Calculated properties

According to HISS, Ta4Cr7Mo [C2221] (middle pair) (remark: doubtful: it includes the strain energy of another functional's geometry) has an energy of the pair relative to the two isolated defects of -0.041 eV.
According to PET-OMAD-S (machine-learned potential), Sc4Nb6Ge5As [P1] (middle pair) has an energy of the pair relative to the two isolated defects of 0.013 eV.
According to DFT-PBEsol, Ga12Al6O2N13As3 [P31m] (middle pair) (remark: doubtful: the cells may differ in a second way, such as a distortion that only some of them made, so their differences needn't come from the stated change) has an energy of the pair relative to the two isolated defects of -2.011 eV.
According to DFT-PBEsol, Ir6Cu6Al11Ga [P1] (close pair) (remark: doubtful: the cells may differ in a second way, such as a distortion that only some of them made, so their differences needn't come from the stated change) has an energy of the pair relative to the two isolated defects of -0.180 eV.
According to vdW-DF3-opt1, PdB11Si4 [P1] (middle pair) (remark: doubtful: it includes the strain energy of another functional's geometry) has an energy of the pair relative to the two isolated defects of -2.508 eV.
At the PET-OMat-S (machine-learned potential) level, Na9Li6Mg [R3m] (middle pair) (remark: doubtful: the cells may differ in a second way, such as a distortion that only some of them made, so their differences needn't come from the stated change) shows an energy of the pair relative to the two isolated defects of -0.219 eV.
According to DFT-r2SCAN, La3Zn8GaIn3 [P1] (close pair) (remark: doubtful: the reference from which the result counts may be unsound) has an energy of the pair relative to the two isolated defects of 0.056 eV.
At the DFT-r2SCAN level, Cd9SnSe8 [Cm] (close pair) shows an energy of the pair relative to the two isolated defects of -1.626 eV.